DFT results

tetragonal TaW2Al5 [P4/mmm] was studied in GGA-PBEsol, where its average volume per atom equals 15.4 Å³ per atom.
C9H5N [P-1] was studied in HSE06+D3(BJ), where its calculated electronic band gap equals 3.93 eV.
CuGa2PS2 [I-4m2] was studied in LDA, where its minimum optical phonon frequency ω_min at the Γ point (imaginary modes negative) equals 78.40 cm^-1.
triclinic Zn5HgS6 [P1] was studied in HSE06, where its E_onset (α = 10 μm⁻¹) equals 3.427 eV, its power reflection coefficient at 589 nm equals 22.65 %, its refractive index n (λ = 589 nm) equals 2.817, its imaginary part of the refractive index at 589 nm equals 0.000, its refractive index n (λ = 193 nm) equals 2.590 and its imaginary part of the refractive index at 193 nm equals 2.018.
Within SevenNet-0 (machine-learned potential), monoclinic ordered W0.25Mo0.75S1.75Te0.25 [Pm] (remark: doubtful: it includes the strain energy of another functional's geometry) is found to have a ΔH_f of -0.81 eV atom⁻¹.
orthorhombic PtCuF4 [Immm] (uniaxial strain ε = +1.5% along [100]) was studied in r2SCAN+D3(BJ), where its mean density of states in a window of roughly ±0.2 eV centred on E_F equals 0.262 states/eV per atom, its spin polarization ratio near the Fermi energy equals -80.53 % and its largest on-site spin moment equals 0.584 μ_B.
Within r²SCAN, orthorhombic La2OsCuSi4 [Amm2] is found to have a mean density of states in a window of roughly ±0.2 eV centred on E_F of 0.439 states/eV per atom.
In2GaAl2As5 [I-4m2] was studied in LDA (remark: doubtful: it includes the strain energy of another functional's geometry), where its ΔH_f equals -0.31 eV atom⁻¹.
tetragonal Ta8Pt [I4/mmm] was studied in WC, where its mean density of states in a window of roughly ±0.2 eV centred on E_F equals 0.768 states/eV per atom.
Ba2GaSbO6 [Fm-3m] was studied in GGA-PBEsol, where its minimum optical phonon frequency ω_min at the Γ point (imaginary modes negative) equals 112.2 cm^-1.
Within EAM (force field), tetragonal Cu5PtNi2 [I4/mmm] (remark: without LO-TO splitting) is found to have a highest phonon wavenumber at q = 0 (without LO–TO splitting) of 293 cm^-1.
MoCo3Si4 [R3] was studied in GFN1-xTB (tight binding), where its average volume per atom equals 13.0 Å³ per atom.
orthorhombic Zr2TiCo3Cu6 [Cmcm] was studied in r²SCAN, where its average volume per atom equals 12.9 Å³ per atom.
Within HSE06, triclinic Pb2Cd2SnSe5 [P-1] (ordered P-1 structure with 60% unlike-atom pairs) is found to have a calculated electronic band gap of 0.54 eV.
Within vdW-DF3-opt1, Ti2Se3 [R-3m] is found to have a mean density of states in a window of roughly ±0.2 eV centred on E_F of 0.866 states/eV per atom.
HfPt2S2Se4 [P3m1] (at 1.5 GPa) was studied in HSE06+D3, where its volumetric change equals -5.041 %.